Simulation summary

α-cristobalite SiO2(101) with 4.9 single silanols per nm², reaction O-H* + Ru(EtCp)2 → O-Ru(EtCp)* + EtCpH (Ru(EtCp)2 = bis(ethylcyclopentadienyl)ruthenium) at a full inhibitor layer of (dimethylamino)trimethylsilane (bound by SiMe3(NMe2) + H* → SiC3H9* + C2H7N; 2.5 per nm²), less one molecule per cell,, 1.63 nm² cell, gas at 10 Pa; transition-state theory on optB88-vdW//r2SCAN+rVV10 (remark: not checked against measurements; the separated products may be too high; with estimated vibrations); Arrhenius activation energy for product desorption into the gas phase at 250 °C 1.28 eV; decadic logarithm of the rate constant for release of the gaseous product from the surface in s⁻¹ at 250 °C 5.4